DFT results

compound, symmetry, functional, result
orthorhombic Ac3WO7, "Cmcm, #63", r2SCAN+U, minimum tungsten–oxygen bond distance d_min 1.98 Å; minimum actinium–oxygen bond distance d_min 2.41 Å
hexagonal Hf3Zr3IrSb2, "P-62m, #189", r2SCAN meta-GGA, avg. Bader charge (Hf) 1.13 e; avg. Bader charge (Zr) 1.08 e; avg. Bader charge (Ir) -2.92 e; avg. Bader charge (Sb) -1.86 e